First-principles data

Formula & Theory & Remark & Result \\
\hline
I4/mmm Sm2O2Te(103) on Pnma CsPbBr3(010) & r2SCAN+rVV10 & - & work of separation 0.717 J/m²; shortest distance across 2.34 Å; interface dipole -0.757 eV \\
Au(111) on top of SiSe2(100), fit 2 & r2SCAN+rVV10 & this method failed a lab check: work of separation & work of separation 0.293 J/m² \\